{"formula": "M-phase (P21/c) ZrO2 (011) film with 5 layers of metal ions and vacuum on both sides", "case": "clean surface", "xc": "r2SCAN+rVV10", "remark": "not checked against measurements", "effective coordination number in cation layer 1 (counted from the face with the higher vacuum level)": 4.6, "effective coordination number in cation layer 2 (counted from the face with the higher vacuum level)": 6.1, "effective coordination number in cation layer 3 (counted from the face with the higher vacuum level)": 6.8, "effective coordination number in cation layer 4 (counted from the face with the higher vacuum level)": 6.4, "effective coordination number in cation layer 5 (counted from the face with the higher vacuum level)": 5.2}
{"formula": "Ga in place of one Ru atom in the top plane of the Ru(0001) surface", "xc": "RPBE on rescaled rev-vdW-DF2 geometries", "remark": "the same calculation in rev-vdW-DF2 missed its lab check on pure metals", "substitution energy (Ga taken from gaseous GaH3 minus 3/2 H2, Ru returned to solid Ru) [eV]": -2.60, "segregation energy (from the like site 4.2 Å deep, negative if this site is favored) [eV]": -1.41}
{"formula": "the gas-phase reaction SiH3(NHEt) → SiH4 + HN=CHMe", "xc": "ωB97M(2)//PBE0-D3(BJ)", "remark": "not checked against measurements", "activation enthalpy at 298 K (one step) [kJ/mol]": 321.6}
{"formula": "GaN", "sg": "F-43m", "case": "Ge on N's site at the intrinsic stacking fault on (111), charge -1", "xc": "PBEsol on r2SCAN geometries", "remark": "not checked against measurements", "segregation energy (on the site nearest the fault plane, negative if bound, from the side of the polar fault on which the guest's energy is lower) [eV]": 0.177, "segregation energy (on the lowest site near the fault, negative if bound, from the side of the polar fault on which the guest's energy is lower) [eV]": 0.056}
{"formula": "Al7BN8", "sg": "Cm", "case": "P_i, alloy with an ordered atomic arrangement", "xc": "r2SCAN", "distance from the P atom to its nearest neighbour, N (charge +3) [Å]": 1.67, "distance from the P atom to its nearest neighbour, N (charge +1) [Å]": 1.77, "distance from the P atom to its nearest neighbour, B (charge 0) [Å]": 1.80, "distance from the P atom to its nearest neighbour, B (charge -1) [Å]": 1.82, "distance from the P atom to its nearest neighbour, B (charge -3) [Å]": 1.95}
{"formula": "organosilicate glass (SiCOH) with CH3/Si = 2/3 (Si27C18O45H54 model)", "case": "reaction Si-CH3 + CH3OH → Si-OCH3 + CH4 of one molecule with one Si-CH3 bond, at one 1.84 Å bond picked for a low transition state and for a low product, with the attacked Si bonded to 3 O and 1 C, and the leaving C to 3 H and 1 Si at angles of 109°, 112° and 112° to the bond", "xc": "PBE0-D3(BJ) on r2SCAN+rVV10 geometries", "remark": "the same calculation in r2SCAN+rVV10 missed its lab check on reaction energies; the glass is a bond-switching model", "reaction energy (from the free gas and the empty glass, with the by-product removed to the gas, negative if favourable) [eV]": -1.31}
{"formula": "titanium disilicide (TiSi2)", "sg": "Fddd", "case": "bound B–vacancy pair, with the vacancy on the Si site,", "xc": "RPBE on rescaled r2SCAN geometries", "remark": "not checked against measurements", "log10 of the vacancies per host atom needed to trap half of the B (100 °C)": -17.0, "log10 of the vacancies per host atom needed to trap half of the B (400 °C)": -9.8, "log10 of the vacancies per host atom needed to trap half of the B (800 °C)": -6.4}
{"formula": "2H-MoS2:Nb (P63/mmc, [Nb] = 3.7×10²⁰ cm⁻³, 2% of Mo sites)", "case": "bulk layered material, ordered neutral dopants, lattice constants fixed at pristine r2SCAN+rVV10 values, SOC neglected", "xc": "LAK on r2SCAN+rVV10 geometries", "remark": "not checked against measurements", "Fermi level below the valence band edge (undoped host with as many holes in jellium) [eV]": 0.243}
{"formula": "F_O in amorphous In-Ga-Zn-O (In:Ga:Zn = 4:1:1)", "case": "fourfold O site in the pristine host with Zn at 1.96 Å and In at 2.09, 2.14 and 2.20 Å, E_F = E_C, ½F2 and ½O2 as references", "xc": "HISS", "remark": "a learned potential made the glass; not checked against measurements; one site in one model; in a larger cell the conduction band may take its electrons", "formation energy (charge -1) [eV]": 1.66}
{"formula": "zinc-blende boron monophosphide", "case": "Sb_B, net charge +1, 1 unpaired e⁻, 1E20 defects/cc, temperature 300 K, relaxation-time approx., free-carrier scattering omitted", "xc": "HSE06 (partly with r2SCAN force constants) + T-matrix and Boltzmann transport", "remark": "the same calculation in r2SCAN missed its lab check on dopants that give free carriers; leaves out scattering by the defect's spin or reorientation; from a small supercell, whose images affect the defect strongly", "phonon frequency (below which 50% of the heat is carried) [THz]": 6.0, "phonon mean free path (below which 50% of the heat is carried) [nm]": 100}
{"formula": "H transfer to the surface, SiH3OC(CH3)(CHC(CH3)(O))* → SiH2OC(CH3)(CHC(CH3)(O))* + H*, on Pt(111)", "xc": "optB88-vdW//rev-vdW-DF2", "remark": "not checked against measurements; a lower, chelated state may have been missed", "reaction energy (each species adsorbed separately) [eV]": -1.76}
{"formula": "aluminium (Al)", "sg": "Fm-3m", "case": "Mn_Al + H_i defect complex, 108-site supercell, pair separation 1.70 Å, 4 common host neighbors, H coordinated by 5 Al", "xc": "r2SCAN", "remark": "the functionals find different magnetic states", "magnetic moment of Mn [μB]": 3.02, "magnetic moment of H [μB]": 0.02}
{"formula": "hydroxylated α-Al2O3(0001), with 15.3 bridging OH per nm²", "case": "adsorbed product of the step OH* + CF3COOH → O2CCF3* + H2O, coverage 0.73 per nm²", "xc": "r2SCAN on r2SCAN+rVV10 geometries", "remark": "the product may have lower forms", "shift of the vacuum level by the adsorbate (relative to the adsorbate-free surface) [eV]": 0.77}
{"formula": "the aqueous cleavage of the Si-C bond of SiF3-CH3 (a cluster model of a low-k organosilicate) by OH⁻", "case": "1 further explicit water, etchant at 1 mol/L, associative path", "xc": "DLPNO-CCSD(T)/CBS//B3LYP-D4 plus ωB97M-V/SMD solvation", "remark": "this method missed its lab check; the change with temperature is unreliable; with so few waters the separated reactants lie too high, so the etchant seems too reactive", "log10 of the Eyring rate per bond in s⁻¹ (80 °C, 1 mol/L of etchant)": -10.1}
{"formula": "the gas-phase dissociative ionization e⁻ + BMe2(CH2tBu) → BMe2⁺ + CH2tBu + 2 e⁻", "xc": "r2SCAN-D4//ωB97X-D3(BJ)", "remark": "not checked against measurements", "thermochemical threshold energy at 0 K [eV]": 9.98}
{"formula": "bridged organosilica glass (SiCOH) with 25% CH2 and 75% O bridges (simulated as Si32C16O48H32)", "case": "reaction Si-C + H2O → Si-OH + H-C of one molecule with one Si-C bond, in the TS for one 1.84 Å bond picked for low TS energy, with 2 O and 2 C on the attacked Si and 2 H and 2 Si on the leaving C, whose other bonds make 105°, 113° and 122° with the reacting bond", "xc": "r2SCAN+rVV10", "remark": "the glass is a bond-switching model", "Bader charge of the attacked Si [e]": 3.08, "Bader charge of the leaving C [e]": -1.32, "Bader charge of the molecule's O [e]": -1.38, "Bader charge of the transferred H [e]": 0.46}